ordered In0.2Al0.8P (space group #160), (0001) biaxial strain, ε∥ = +1%, ε⊥ = 0 | DFT (r2SCAN) | strain energy per atom 2.761 meV atom⁻¹ | mean in-plane stress σ∥ (positive = tensile) 2.030 GPa
Ba2Pd3 (space group #71) | BEEF-vdW | enthalpy of formation -0.63 eV/atom